Task: estimate the r²SCAN result for LaZn₃Si [I4mm] (spin-orbit: if heavy).
Answer: phonon-limited resistivity at 300 K along the most conductive direction (r2SCAN, with any spin-orbit correction) 19.50 μΩ cm, resistivity anisotropy ρ_max/ρ_min (r2SCAN, with any spin-orbit correction) 2.24, Ziman resistivity ρe-ph at T = 77 K (r²SCAN plus SOC correction, if any) 4.12 μΩ cm, r2SCAN phonon-limited temperature coefficient of resistivity α at 300 K with any correction for spin-orbit coupling 0.359 % per K, Drude momentum relaxation time of electrons at 300 K in r2SCAN, with any spin-orbit coupling correction included 13.2 fs and unscreened plasma frequency (r2SCAN, spin-orbit corrected where applicable) 3.94 eV

Q: What does HSE give for LiTa3O8 [C2/c]?
A: The calculated minimum vertical gap between the valence and conduction bands is 5.08 eV.

Task: estimate the HSE result for Cd₂HfNbO₆ [R3].
Answer: calculated bandgap energy 3.33 eV

Task: estimate the r²SCAN result for ordered Hg₀.₅Zn₀.₅Te [I4̄2d].
Answer: V/N 31.7 Å³ per atom

Q: What does r2SCAN+U give for FeRh2O4 [I41/amd]?
A: The formation energy from the elements is -1.15 eV/atom.

Q: What does DD-RSH-CAM give for α-B₆O?
A: The calculated bandgap energy is 3.14 eV.

Q: What does r2SCAN+rVV10 give for Ni₃Te₄ [R3̄m]?
A: The V/N is 20.9 Å³ per atom.

Task: estimate the r2SCAN+rVV10 result for NaBi [P4/mmm].
Answer: ρ 6.95 g/cc, energy relative to the most stable decomposition products -50 meV atom⁻¹, energy of cohesion 2.23 eV/atom and density of states at the Fermi level 0.32 per eV per atom
As measured, NaBi (P4/mmm) has a density of 6.65 g/cm³ (X-ray).

Q: What does r²SCAN give for ordered Cu₃Ge₀.₅Si₀.₅ [Fm3̄m]?
A: The logarithmic average phonon frequency ω_log in r2SCAN is 17.4 meV and the twice the first moment of the Eliashberg function α²F(ω) in r2SCAN is 128 meV².

Task: estimate the r²SCAN result for Zr9S2 [P21/c].
Answer: ρ 6.48 g/cc, energy relative to the most stable decomposition products 77 meV atom⁻¹, energy of cohesion 5.80 eV/atom and density of states at the Fermi level 0.99 per eV per atom

Q: What does Boltzmann equation in r2SCAN give for Ga₃Rh₅O₁₂ [P1] (temperature: 300)?
A: The r2SCAN direction-averaged lattice thermal conductivity κL at 300 K is 17.0 W/m·K, the r2SCAN BTE phonon thermal conductivity κph in the direction of poorest heat conduction at 300 K is 16.15 W/m·K, the highest-to-lowest directional ratio of lattice thermal conductivity κl at 300 K obtained by solving the BTE with r2SCAN force constants is 1.12, the mean phonon Γ/ω at 300 K (r2SCAN BTE) is 0.98 % and the off-diagonal share of the lattice thermal conductivity at 300 K from r2SCAN Boltzmann transport is 2.11 %.

Q: What does Boltzmann equation in PET-MAD, on a structure that the potential relaxed and DFT didn't give for TlCuCd₂Sb₂S₆ [I4̄2m] (temperature: 300)?
A: The coherence fraction κC/κL at 300 K (MLIP, BTE) is 35.62 %, the relative weight of the four-phonon channel in the scattering of phonons that carry heat, from MLIP-based Boltzmann transport at 300 K is 14.0 %, the κ-weighted median phonon MFP (MLIP, BTE, 300 K) is 5.0 nm, the phonon thermal conductivity along a at 300 K from the BTE with MLIP force constants is 0.50 W/m·K, the b-axis lattice thermal conductivity at 300 K (machine-learned interatomic potential, phonon BTE) is 0.50 W/m·K and the lattice thermal conductivity κL in the c direction at 300 K from the phonon BTE with a machine learning interatomic potential is 0.42 W/m·K.